Simulation summary

| Formula | System | Method | Remark | Fragmentation energy into adsorbed clusters of 4 and 2 atoms [eV] | Fragmentation energy into adsorbed clusters of 3 and 3 atoms [eV] |
|---|---|---|---|---|---|
| Sn_6 cluster on Ru(0001) fully covered with H occupying the fcc hollow sites | minimum-energy configuration found, non-reacted with the surface | DFT-PBEsol | the same calculation in r2SCAN+rVV10 missed its lab check; a larger cell may hold a lower, longer shape; rests on an intact structure that is metastable against reacting with the surface | -1.13 | -1.05 |